Computed values

compound & system & theory & remark & +6/+5 transition level above the VBM of bixbyite In2O3 [eV] \\
\hline
near-interfacial C-on-O defect (H added) in Al2O3 (amorphous) on In2O3(001) (bixbyite) & 0.4 Å into the amorphous Al2O3 from interface 1 & DFT-r2SCAN & one site in one model; a metastable level in HSE06; the passivant doesn't stay bonded at the defect; includes a wider rearrangement of the stack; an unsure charge correction; its depth differs with its charge; the same calculation in HSE06 missed its lab check & 0.01 \\